Simulation summary

- gaseous CoCp(py)⁻, doublet, anion of: (cyclopentadienyl)(pyridine)cobalt: ωB97X-D3(BJ) length of the shortest bond between central Co and ligand C 2.157 Å, longest Co–C distance from the central atom to a ligand 2.217 Å, Co–N separation 1.934 Å, angle at Co between the Cp ring center and N 164 deg